Simulation summary

## amorphous HfO2 with 6.7 OH/nm², reaction Si3H8 → SiH(SiH3)2* + H*, 1.19 nm² surface unit cell, gas-phase pressure of 10 Pa
transition-state theory on r²SCAN+rVV10 results
remark: this method missed its lab check on sticking probabilities; one patch of a glass that a learned potential made; the product can fall back, so it assumes a further step that takes 1 s; with estimated vibrations
log10(r_net / s⁻¹) per site at 150 °C, competing reactions neglected: -17.4
log10(r_net / s⁻¹) per site at 250 °C, competing reactions neglected: -16.9
log10(r_net / s⁻¹) per site at 350 °C, competing reactions neglected: -16.6
log10(r_net / s⁻¹) per site at 450 °C, competing reactions neglected: -16.4

## amorphous SiO2 with 4.1 OH per nm², reaction O-[C3H9Si]* + Cu(dmap)2 → O-Cu(dmap)* + [C3H9Si]dmap (Cu(dmap)2 = bis(1-dimethylamino-2-propoxo)copper) at a full inhibitor layer of (dimethylamino)trimethylsilane (bound by SiMe3(NMe2) + H* → SiC3H9* + C2H7N; 2.8 per nm²), less one molecule per cell,, 1.45 nm² cell, gas at 10 Pa
transition-state theory on r²SCAN+rVV10 results
remark: not checked against measurements; an unconfirmed saddle; one patch of a glass that a learned potential made; the slab has a lower form; with estimated vibrations
log10(r_net / s⁻¹) per site at 150 °C, competing reactions neglected: -16.2
log10(r_net / s⁻¹) per site at 250 °C, competing reactions neglected: -13.7
log10(r_net / s⁻¹) per site at 350 °C, competing reactions neglected: -12.0

## Co(0001) (clean surface), reaction [C4H7O]* + MoCl5 → Cl* + [C4H7O]MoCl4* at a full inhibitor layer of butanal (bound by butanal → C4H7O* + ½ H2; 6.1 per nm²), 1.47 nm² surface unit cell, gas-phase pressure of 10 Pa
transition-state theory on optB88-vdW//r²SCAN+rVV10 results
remark: not checked against measurements; a structure isn't fully relaxed; an upper limit; from a constrained structure, not a true saddle; the adsorbed precursor is ionized, so this holds only at about one per cell; the final products' energy is unknown; the top may be a constrained point on the way into the layer; the true top may be higher; with estimated vibrations
log10(r_net / s⁻¹) per site at 250 °C, competing reactions neglected: -27.4
log10(r_net / s⁻¹) per site at 400 °C, competing reactions neglected: -21.5
log10(r_net / s⁻¹) per site at 550 °C, competing reactions neglected: -17.7

## W(110) (clean surface), reaction [C4H9S]* + HfCl4 → Cl* + [C4H9S]HfCl3* at a full inhibitor layer of butanethiol (bound by BuSH → C4H9S* + ½ H2; 6.1 per nm²), less one molecule per cell,, cell footprint 1.48 nm²
r²SCAN+rVV10 results
remark: not checked against measurements; the reference layer relaxed to a lower form; the top may be a constrained point on the way into the layer
TS energy relative to separated reactants: 0.21 eV

## wz-CoO(0001) with 5.7 bridging OH nm⁻², as a model of the native oxide on cobalt, HfCl4 adsorbed on a full inhibitor layer of butylphosphonic acid (bound by BuPO3H2 → PC4H10O3* + H*; 2.8 per nm²), less one molecule per cell,, cell footprint 1.40 nm²
optB88-vdW//r²SCAN+rVV10 results
remark: not checked against measurements; includes a rearrangement of the surface; this method nearly closes the oxide's gap
molecular adsorption energy (negative if bound): -2.98 eV

## NiSi(010) (bare, space group Pnma, shortest axis b), reaction MoCl5 → MoCl4* + Cl* at a full inhibitor layer of butanethiol (bound by BuSH → C4H9S* + H*; 4.4 per nm²), less one molecule per cell,, cell footprint 1.13 nm²
r²SCAN+rVV10 results
remark: an unconfirmed saddle; the reference layer relaxed to a lower form; the slab has a lower form
QTAIM charge of the reacting Mo atom at the transition state: 1.68 e
QTAIM charge of the reacting Cl atom at the transition state: -0.57 e

## TiN(100) (clean surface), reaction Mo(CO)6 → Mo(CO)5* + CO* at a full inhibitor layer of CF3COOH (bound by CF3COOH → C2O2F3* + ½ H2; 5.6 per nm²), 1.78 nm² surface unit cell, gas-phase pressure of 10 Pa
transition-state theory on optB88-vdW//r²SCAN+rVV10 results
remark: not checked against measurements; a surface atom is drawn up, over an unknown barrier; from a constrained structure, not a true saddle; the final products' energy is unknown; with estimated vibrations
log10(r_net / s⁻¹) per site at 150 °C, competing reactions neglected: -52.5
log10(r_net / s⁻¹) per site at 250 °C, competing reactions neglected: -42.8
log10(r_net / s⁻¹) per site at 350 °C, competing reactions neglected: -36.2

## amorphous TiO2 at an OH density of 4.1 nm⁻², with the O-Ru(C5H5)(CO)2* product of RuCpEt(CO)2 + O-H* → O-Ru(C5H5)(CO)2* + C2H6, H2 adsorbed, cell footprint 1.46 nm²
HSE06-D3(BJ)//r²SCAN+rVV10 results
remark: not checked against measurements; one patch of a glass that a learned potential made
molecular adsorption energy (negative if bound): -0.12 eV

## Si(100)-(2×1):H with one H per dimer atom, reaction Si-H* + MoOCl4 → Si-(MoOCl4·H)*, 1.18 nm² surface unit cell, gas-phase pressure of 10 Pa
transition-state theory on optB88-vdW//r²SCAN+rVV10 results
remark: r2SCAN+rVV10 missed its lab check on sticking probabilities; a higher saddle may lie on the way; an electron probably moves on adsorption; with estimated vibrations
log10 of the surface reaction rate constant relative to the adsorbed state, k in s⁻¹, T = 250 °C: 5.1

## Mo(110) (clean surface), MoO2Cl2 adsorbed on a full inhibitor layer of iodoethane (bound by EtI → C2H5* + I*; 2.6 per nm²), cell footprint 1.54 nm²
rev-vdW-DF2//r²SCAN+rVV10 results
remark: not checked against measurements; the inhibitors move aside, over an unknown barrier
molecular adsorption energy (negative if bound): -2.45 eV

## model native oxide of W: a-WO3, 4.1 OH nm⁻², reaction Mo(PhEt)2 → C16H19Mo* + H* (by C-H scission; Mo(PhEt)2 = bis(ethylbenzene)molybdenum), cell footprint 1.46 nm²
r²SCAN+rVV10 results
remark: one patch of a glass that a learned potential made
lower limit of the transition-state imaginary frequency: 355 cm-1

## Cu(111) (clean surface), reaction [C6H6N]* + RuCpEt(CO)2 → Et* + [C6H6N]Ru(C5H5)(CO)2 (RuCpEt(CO)2 = dicarbonyl(cyclopentadienyl)(ethyl)ruthenium) at a full inhibitor layer of aniline (bound by aniline → C6H6N* + ½ H2; 5.4 per nm²), 1.48 nm² surface unit cell, gas-phase pressure of 10 Pa
transition-state theory on optB88-vdW//r²SCAN+rVV10 results
remark: not checked against measurements; a surface atom is drawn up, over an unknown barrier; an inhibitor lifts off the surface, over an unknown barrier; from a constrained structure, not a true saddle; the final products' energy is unknown; with estimated vibrations
log10(r_net / s⁻¹) per site at 150 °C, competing reactions neglected: -31.4
log10(r_net / s⁻¹) per site at 250 °C, competing reactions neglected: -25.8
log10(r_net / s⁻¹) per site at 350 °C, competing reactions neglected: -21.9

## amorphous Al2O3 with 7.2 OH per nm², carrying the product of Mo(MeCp)(CO)2(NO) → Mo(MeCp)(CO)(NO)* + CO, H2 adsorbed, 1.11 nm² cell
r²SCAN+rVV10 results
remark: not checked against measurements; one patch of a glass that a learned potential made; the slab has a lower form
molecular adsorption energy (negative if bound): -0.12 eV

## disordered RuO2 layer on Ru(0001), with 3.8 OH per nm² (a model of ruthenium's native oxide), reaction RuCp2 → Ru(C5H5)* + C5H5* (RuCp2 = bis(cyclopentadienyl)ruthenium), 1.57 nm² cell, gas at 10 Pa
transition-state theory on r²SCAN+rVV10 results
remark: this method missed its lab check on sticking probabilities; a lower path may exist; a structure isn't fully relaxed; one patch of a glass that a learned potential made; the product can fall back, so it assumes a further step that takes 1 s; the saddle may be that of another motion
log10(r_net / s⁻¹) per site at 150 °C, competing reactions neglected: -5.3
log10(r_net / s⁻¹) per site at 250 °C, competing reactions neglected: -6.5
log10(r_net / s⁻¹) per site at 350 °C, competing reactions neglected: -7.7
log10(r_net / s⁻¹) per site at 450 °C, competing reactions neglected: -8.5

## Rh(111) (clean surface), reaction [C6H6N]* + Ru(tmm)(CO)3 → [C6H6N]Ru(tmm)(CO)2* + CO (Ru(tmm)(CO)3 = tricarbonyl(trimethylenemethane)ruthenium) at a full inhibitor layer of aniline (bound by aniline → C6H6N* + ½ H2; 3.0 per nm²), cell footprint 0.99 nm²
rev-vdW-DF2//r²SCAN+rVV10 results
remark: not checked against measurements; an unconfirmed saddle; its electronic state is in doubt; r2SCAN+rVV10's magnetism here may be an artefact
TS energy relative to separated reactants: 1.34 eV
barrier height measured from the adsorbed state: 1.99 eV

## amorphous InGaZnO4 with 6.9 OH/nm², (cyclopentadienyl)tris(dimethylamido)hafnium adsorbed, cell footprint 1.16 nm²
transition-state theory on HSE06-D3(BJ)//r²SCAN+rVV10 results
remark: not checked against measurements; one patch of a glass that a learned potential made; the slab has a lower form
Arrhenius desorption activation energy of the intact molecule at 250 °C: 2.36 eV
log10(k_des/s⁻¹) for molecular desorption at 150 °C: -5.3
log10(k_des/s⁻¹) for molecular desorption at 250 °C: 0.1
log10(k_des/s⁻¹) for molecular desorption at 350 °C: 3.7
log10(k_des/s⁻¹) for molecular desorption at 450 °C: 6.3